Compound & System & Method & Remark & Summed spin population Σρ(S) [electrons] & Summed spin population Σρ(Si) [electrons] & Summed spin population Σρ(Zn) [electrons] \\
\hline
elemental silicon & defect pair of substitutional zinc and substitutional sulfur, net charge +1, electron spin 1/2, roughly Cs local symmetry & DD-PBE0 on HSE06 geometries & probably depends on the cell's size & 0.01 & 0.90 & 0.10 \\